Simulation summary

Within BEEF-vdW, Na2B8O13 (space group P21/c) is found to have an E_form of -2.4 eV atom⁻¹. In experiments on it, the formation enthalpy is -5902.8 kJ/mol, or -2.6599 eV/atom (298 K). Within r2SCANh, orthorhombic Ba2SiO4 (space group Pnma) is found to have an E_form of -3.3 eV atom⁻¹. When it is measured, the formation enthalpy is -2287.8 kJ/mol, or -3.3874 eV/atom (298 K).